hcp Cu was studied in PBE, where its calculated density equals 8.722 g/cm³, its average nearest-neighbor distance ⟨d$_{NN}$⟩ equals 2.576 angstrom, its lattice parameter along the a axis equals 2.577 angstrom, its length of lattice vector c equals 4.206 angstrom and its shortest interatomic distance involving Cu equals 2.576 angstrom. Experiment gives Cu (phase not stated) a density of 9000 kg/m³ (150 K).
Within PBE, Al1 As2 In2 Sb1 [Imm2] is found to have a calculated density of 4.935 g/cm³, an average nearest-neighbor distance ⟨d$_{NN}$⟩ of 2.635 angstrom, a lattice parameter along the a axis of 4.356 angstrom, a unit-cell parameter b of 4.390 angstrom, a length of lattice vector c of 18.59 angstrom and an average nearest-neighbor distance at the 4-coordinate Sb site of 2.748 angstrom.
AlGa3Sb4 [Cm] was studied in LDA, where its calculated density equals 5.354 g/cm³, its average nearest-neighbor distance ⟨d$_{NN}$⟩ equals 2.624 angstrom, its lattice parameter along the a axis equals 15.95 angstrom, its unit-cell parameter b equals 4.285 angstrom, its length of lattice vector c equals 7.413 angstrom and its conventional unit cell angle β equals 117.7 °.
Gd1 In3 [Pm$\bar{3}$m] was studied in PBEsol, where its calculated density equals 8.657 g/cm³, its average nearest-neighbor distance ⟨d$_{NN}$⟩ equals 3.240 angstrom, its lattice parameter along the a axis equals 4.583 angstrom and its average nearest-neighbor distance at the 12-coordinate Gd site equals 3.240 angstrom. When it is measured, a = 4.61 Å (AuCu3 type, X-ray diffraction).
Within PBEsol, AsSbSTe2 [Cm] is found to have a calculated density of 5.960 g/cm³, an average nearest-neighbor distance ⟨d$_{NN}$⟩ of 2.717 angstrom, a lattice parameter along the a axis of 19.13 angstrom, a unit-cell parameter b of 4.035 angstrom, a length of lattice vector c of 7.055 angstrom and a conventional unit cell angle β of 97.97 °.
Within PBE, ordered CdS$_{0.5}$Se$_{0.5}$ [R$\bar{3}$m] is found to have a calculated density of 6.340 g/cm³, an average nearest-neighbor distance ⟨d$_{NN}$⟩ of 2.784 angstrom, a lattice parameter along the a axis of 3.960 angstrom and an average nearest-neighbor distance at the 6-coordinate Cd site of 2.802 angstrom.
Within PBE, Mo1 Ru11 [Pmm2] is found to have a calculated density of 12.02 g/cm³, an average nearest-neighbor distance ⟨d$_{NN}$⟩ of 2.657 angstrom, a lattice parameter along the a axis of 2.729 angstrom, a unit-cell parameter b of 12.93 angstrom, a length of lattice vector c of 4.727 angstrom and an average nearest-neighbor distance at the 12-coordinate Mo site of 2.711 angstrom.
Within r2SCAN, SiC [I212121] is found to have a calculated density of 3.031 g/cm³, an average nearest-neighbor distance ⟨d$_{NN}$⟩ of 1.802 angstrom, a lattice parameter along the a axis of 4.378 angstrom, a unit-cell parameter b of 4.476 angstrom, a length of lattice vector c of 8.967 angstrom and an average nearest-neighbor distance at the 4-coordinate C site of 1.802 angstrom. In the lab, SiC (6H, P63mc) shows a density of 3.21 g/cm³.
S1 Se1 Zr1 [P6$_{3}$mc] was studied in PBE+D3(BJ), where its calculated density equals 4.878 g/cm³, its average nearest-neighbor distance ⟨d$_{NN}$⟩ equals 2.614 angstrom, its lattice parameter along the a axis equals 3.604 angstrom, its length of lattice vector c equals 12.24 angstrom and its average nearest-neighbor distance at the 6-coordinate Zr site equals 2.640 angstrom.
Within PBE, Al2 Co1 [I4/mmm] is found to have a calculated density of 4.847 g/cm³, an average nearest-neighbor distance ⟨d$_{NN}$⟩ of 2.506 angstrom, a lattice parameter along the a axis of 3.044 angstrom, a length of lattice vector c of 8.348 angstrom and an average nearest-neighbor distance at the 12-coordinate Co site of 2.660 angstrom.
Within PBEsol, ordered CdS$_{0.125}$Te$_{0.875}$ [Pmmm] is found to have a calculated density of 7.215 g/cm³, an average nearest-neighbor distance ⟨d$_{NN}$⟩ of 2.903 angstrom, a lattice parameter along the a axis of 4.154 angstrom, a unit-cell parameter b of 8.471 angstrom, a length of lattice vector c of 11.93 angstrom and an average nearest-neighbor distance at the 6-coordinate Cd site of 2.973 angstrom.
Within PBE, ordered Na$_{0.5}$Li$_{0.5}$TaO$_{3}$ [R3] is found to have a calculated density of 6.932 g/cm³, an average nearest-neighbor distance ⟨d$_{NN}$⟩ of 2.001 angstrom, a lattice parameter along the a axis of 5.398 angstrom, a length of lattice vector c of 13.89 angstrom and an average nearest-neighbor distance at the 12-coordinate Na site of 2.786 angstrom.
H2 Li1 N1 [Pccn] was studied in PBE+D3(BJ), where its calculated density equals 1.344 g/cm³, its average nearest-neighbor distance ⟨d$_{NN}$⟩ equals 1.287 angstrom, its lattice parameter along the a axis equals 3.329 angstrom, its unit-cell parameter b equals 3.736 angstrom, its length of lattice vector c equals 9.129 angstrom and its shortest interatomic distance involving Li equals 2.061 angstrom. Measurements on H2 Li1 N1 (I-4) find a density of 1.17 g/cm³.
As1 Ni1 [F$\bar{4}$3m] was studied in PBE, where its calculated density equals 5.972 g/cm³, its average nearest-neighbor distance ⟨d$_{NN}$⟩ equals 2.294 angstrom, its lattice parameter along the a axis equals 5.297 angstrom and its shortest interatomic distance involving Ni equals 2.294 angstrom. When As1 Ni1 (P63/mmc) is measured, the density is 7.78 g/cm³.
Within PBEsol, Cd6 S5 Se1 [P3m1] is found to have a calculated density of 4.986 g/cm³, an average nearest-neighbor distance ⟨d$_{NN}$⟩ of 2.534 angstrom, a lattice parameter along the a axis of 4.156 angstrom, a length of lattice vector c of 20.35 angstrom and an average nearest-neighbor distance at the 4-coordinate Cd site of 2.545 angstrom.
Al1 As5 Ga5 P1 [P3m1] was studied in PBEsol, where its calculated density equals 4.861 g/cm³, its average nearest-neighbor distance ⟨d$_{NN}$⟩ equals 2.424 angstrom, its lattice parameter along the a axis equals 3.964 angstrom, its length of lattice vector c equals 19.61 angstrom and its average nearest-neighbor distance at the 4-coordinate P site equals 2.397 angstrom.